Computed values

At the r2SCAN+U level, AlTi<sub>2</sub>VO<sub>6</sub> in P1 shows a rms displacement at 298 K (Al, a) of 0.061 Å, a rms displacement at 298 K (Al, b) of 0.062 Å, a rms displacement at 298 K (Al, c) of 0.062 Å, a rms displacement at 298 K (Ti, a) of 0.060 Å, a rms displacement at 298 K (Ti, b) of 0.061 Å and a rms displacement at 298 K (Ti, c) of 0.061 Å.